DFT results

We ran an optimally tuned hybrid with spin-orbit coupling on rubidium sulfide (Rb₂S) (space group #62) and found that its computed bandgap energy is 4.31 eV.
We ran HSE06 on Rh₂TaSbO₈ (space group #35) and found that its computed bandgap energy is 2.44 eV.
When RbNa₂AuO₂ (space group #58) is calculated with HSE06, the computed bandgap energy is 3.46 eV.
When lithium tetraselenophosphate (Li₃PSe₄) (space group #215) is calculated with HSEsol, the computed bandgap energy is 3.11 eV.
We ran r²SCAN on WReC (space group P63/mmc) (no spin) and found that its computed bandgap energy is 0.00 eV.
We ran r²SCAN on Cr₃AlB₂ (space group #59) and found that its computed bandgap energy is 0.00 eV.
When zirconium dichloride (ZrCl₂) (space group #160) is calculated with GGA-PBE, the computed bandgap energy is 0.90 eV.
We ran r²SCAN on KCuFeSe₂ (space group #14) and found that its computed bandgap energy is 0.34 eV.
We ran HSE06 on Cs₂AgTaS₄ (space group #70) and found that its computed bandgap energy is 3.50 eV.
When Te₂Se (space group #1) is calculated with r2SCAN+rVV10, the computed bandgap energy is 0.07 eV.
We ran r²SCAN on K₂SrSnI₆ (space group #5) and found that its computed bandgap energy is 3.45 eV.
We ran GGA-PBE on SrGa₃ (space group #194) (no spin) and found that its computed bandgap energy is 0.00 eV.
When SrTa2O6 (space group Cmcm) is calculated with r²SCAN, the computed bandgap energy is 2.96 eV. In experiments on SrTa2O6 (phase not stated), the band gap is 4.4 eV (powder).
When Li₇Fe₂O₂Cl₉ (space group #71) is calculated with r²SCAN, the computed bandgap energy is 0.97 eV.
We ran DD-r2SCANH with spin-orbit coupling on Ba₃ZnON₂ (space group #123) and found that its computed bandgap energy is 1.56 eV.
We ran HSE06 on ordered Cs₀.₅Na₀.₅AgTe (space group #164) and found that its computed bandgap energy is 1.48 eV.
We ran HSE06 on CsCuO₂ (space group #63) and found that its computed bandgap energy is 3.00 eV.
We ran r²SCAN on CeRu₂B₂C (space group #139) and found that its computed bandgap energy is 0.00 eV.
When Cs₂NaMoBr₆ (space group #225) is calculated with HSE06, the computed bandgap energy is 3.12 eV.
We ran HSE06 on Na₃CrS₄ (space group #217) and found that its computed bandgap energy is 0.13 eV.
We ran r²SCAN on ordered W₀.₅Mo₀.₅B₂ (space group #187) and found that its computed bandgap energy is 0.00 eV.
When CsP2O4N (space group Cm) is calculated with HSE06, the computed bandgap energy is 6.79 eV.
When RbLiHfO3 (space group Cmcm) is calculated with r2SCANh, the computed bandgap energy is 5.54 eV.
We ran r2SCANh on barium oxide (BaO) (space group #129) and found that its computed bandgap energy is 4.88 eV. Experiment gives BaO (rocksalt, Fm-3m) a band gap of 4.0 eV.
When chalcopyrite CuBSe₂ is calculated with r2SCANh, the computed bandgap energy is 2.31 eV.
We ran r²SCAN on Mn2Ga3 (space group P4/m) and found that its computed bandgap energy is 0.00 eV.
We ran HSEsol on Rb₂SbCl₆ (space group #123) and found that its computed bandgap energy is 0.69 eV.
When Sr₅PtCd₂ (space group #69) is calculated with r²SCAN, the computed bandgap energy is 0.00 eV.
When Sc₂CrRh₅B₂ (space group #127) is calculated with GGA-PBE, the computed bandgap energy is 0.00 eV.
We ran HSE06 on K₄IrO₄ (space group #12) and found that its computed bandgap energy is 2.40 eV.
We ran r2SCANh on Lu2MgTiO6 (space group Ibca) and found that its computed bandgap energy is 4.19 eV.
When ZrIBr (space group #31) is calculated with r2SCAN+rVV10, the computed bandgap energy is 0.43 eV.